DFT results

LaSb₅O₁₂ (R3̄m), +2.4% (0001) biaxial strain / PW91 (remark: doubtful) / hole mass (harmonic mean over directions): 2.241 m_e
beta-copper(I) chloride, -0.5% (0001) biaxial strain / SevenNet-l3i5 (machine-learned potential) / lowest optical phonon at the zone centre (negative if imaginary): 32.03 cm⁻¹
Nb₄WC₂N₃ (P6̄m2) / MACE-MPA-0 (machine-learned potential) / shear modulus (Hill average): 156.5 GPa / Young's modulus (Hill average): 414.4 GPa / elastic constant C11: 643.0 GPa / elastic constant C12: 279.1 GPa / elastic constant C13: 247.2 GPa / elastic constant C33: 696.0 GPa
ordered Si₁.₅Ge₁.₅N₄ (R3) / PET-MAD-S 1.6 (machine-learned potential) / shear modulus (Hill average): 133.4 GPa / Young's modulus (Hill average): 338.5 GPa / elastic constant C11: 458.4 GPa / elastic constant C12: 152.3 GPa / elastic constant C13: 116.9 GPa / elastic constant C33: 503.5 GPa
K₅AuPAs (P6₃mc) / revPBE / calculated smallest direct gap: 0.873 eV
SnWS₄ (P2/m), 2 GPa / rev-vdW-DF2 / volume: 20.0 Å³ per atom
TiTa₂C₃ (Cmcm) / PET-OMat-S (machine-learned potential) / volume: 10.9 Å³ per atom
GaAlS3 (R-3) / PBEsol / elastic Debye temperature: 428.0 K
Na₂ZnBr₄ (Pnma), -0.75% (001) biaxial strain / PBEsol / energy relative to the unstrained cell: 0.319 meV/atom / mean in-plane stress, positive in tension: -0.164 GPa
MgZn₅Te₆ (R3) / MACE-MPA-0 (machine-learned potential) / bulk modulus: 44 GPa
TiVW₂N₂ (C2) / PBEsol / calculated band gap: 0.00 eV
CdSnSSe (P4/mmm) / PET-MAD-S 1.6 (machine-learned potential) / elastic constant C44: 19.68 GPa / Poisson's ratio (Hill average): 0.300 / longitudinal speed of sound in a polycrystal: 4.012 km/s / transverse speed of sound in a polycrystal: 2.146 km/s / elastic Debye temperature: 248.3 K
CdSSe₄ (Pmn2₁) / PBE+D3(BJ) / mean electron effective mass: 0.89 electron masses
cubic tin telluride, (110) plane strained biaxially by +2%, remaining dimensions unchanged / PBEsol / mean distance to the nearest neighbour: 3.169 Å / shortest distance from Sn to its first shell of neighbours: 3.169 Å / longest distance from Sn to its first shell of neighbours: 3.201 Å
Al₂CS (R3m) / PBEsol / static dielectric constant: 11.4
Ba₂HfNbO₆ (P4/mmm), 8 GPa / LAK / calculated band gap: 0.00 eV
ordered MgSn₀.₅Ge₀.₅N₂ (Pc), -1% (001) biaxial strain / PBEsol / lattice constant a: 5.277 Å / lattice constant b: 5.655 Å / lattice constant c: 8.597 Å / density: 4.845 g/cm³ / mean distance to the nearest neighbour: 1.936 Å / shortest distance from N to its first shell of neighbours: 1.860 Å
Si₂CGe (P4̄m2), +1% (001) biaxial strain / PET-OMat-S (machine-learned potential) / energy relative to the unstrained cell: 1.164 meV/atom / mean in-plane stress, positive in tension: 1.152 GPa
Al₃As₂Sb (Pm) / PBE+D3(BJ) (remark: doubtful: it includes the strain energy of another functional's geometry) / formation energy: -0.27 eV per atom
LiGaS₂ (lithium thiogallate) (P3̄m1), -1.5% (0001) biaxial strain / PBEsol (remark: without LO-TO splitting) / highest zone-center phonon frequency: 375 cm⁻¹
LaScS₃ (Pnma), (010) plane strained biaxially by -2.25%, remaining dimensions unchanged / PBEsol / mean distance to the nearest neighbour: 2.557 Å / shortest distance from La to its first shell of neighbours: 2.807 Å / longest distance from La to its first shell of neighbours: 3.260 Å
ordered Mg₀.₅Zn₀.₅Te (P4̄m2) / PBEsol / formation energy: -0.59 eV per atom
TaAg2 (I4/mmm), at 9 GPa / PET-OMat-S (machine-learned potential) / volume: 16.6 Å³ per atom
La₂YTi₃O₉ (P4/mmm) / PBE / density of states within about 0.4 eV of the Fermi level: 0.431 states/eV per atom